DFT results

1. InAl2Bi3 (Imm2): r²SCAN theoretical band-gap energy 0.0 eV
2. CaMg5Se6 (C2/m): vdW-DF-C09 theoretical band-gap energy 2.3 eV
3. TaAgGe2 (P4/nmm): optB88-vdW theoretical band-gap energy 0.0 eV
4. ordered Sn0.5Ge2.5C (Cmm2), at a pressure of 6 GPa: HSE06 theoretical band-gap energy 0.0 eV